Formula; Space group; Theory; Result
Cr₃Fe₃GeAs₂; P6̄2m; r²SCAN; "unscreened Drude plasma energy 3.16 eV; lowest unscreened intraband plasma energy over electric-field directions 2.69 eV; lowest bulk plasmon energy 19.65 eV; total solar absorptance of an opaque surface 52 %; visible light transmittance of a 10 nm film 28 %; width of the hyperbolic region 0.00 eV"
Ca₈Rh₂Pt; Cm; r²SCAN; formation energy -0.4 eV/atom
SrPdPt₃B; P6/mmm; r²SCAN; "unscreened Drude plasma energy 3.94 eV; lowest unscreened intraband plasma energy over electric-field directions 3.88 eV; negative of the ratio of the real to the imaginary part of the permittivity at 633 nm 0.10; total solar absorptance of an opaque surface 40 %; visible light transmittance of a 10 nm film 25 %; width of the hyperbolic region 0.00 eV"
Mn₈O₁₃F₃; P1; r2SCAN+U; "⟨q_Bader⟩(Mn) 1.99 e; ⟨q_Bader⟩(O) -1.06 e; ⟨q_Bader⟩(F) -0.74 e"
Ti₄FeCu; P4/mmm; r²SCAN; "400–700 nm absorption cross section per volume of a sphere in water in the small-particle limit 12 μm²/μm³; 700–1350 nm absorption cross section per volume of a sphere in water in the small-particle limit 3.9 μm²/μm³"
SrPdF₆; R3̄m; r2SCAN shifted to the HSE06 gap; "RI at 589 nm (polarization ⊥ c) 1.73; refractive index n_c at 589 nm 1.84"
AgCrMo₂O₈; P3̄m1; r2SCAN+U shifted to the HSE06 gap; "RI at 589 nm (polarization ⊥ c) 2.13; refractive index n_c at 589 nm 2.12"
SrIrAl2; R-3m; r²SCAN; "5d orbital population per Ir atom (occupied states) 8.3; centroid of the occupied Ir 5d PDOS (E_F = 0) -2.76 eV; 3p orbital population per Al atom (occupied states) 2.4; centroid of the occupied Al 3p PDOS (E_F = 0) -3.02 eV"
Rb₂AsF₆; Fm3̄m; r²SCAN; formation energy -2.6 eV/atom
Y₅Rh₂Ag; I4/mcm; r²SCAN; formation energy -0.6 eV/atom
C24H14; P21/c; r2SCAN+rVV10; formation energy 0.0 eV/atom
C₅H₁₂AlN; P2₁/c; r2SCAN+rVV10; "elastic shear modulus 5.6 GPa; Young's modulus of elasticity 14.0 GPa; Poisson's ratio (μ) 0.26; theoretical density 1.16 g/cm^3; inverse volume compressibility 9.2 GPa; universal anisotropic index 1.6"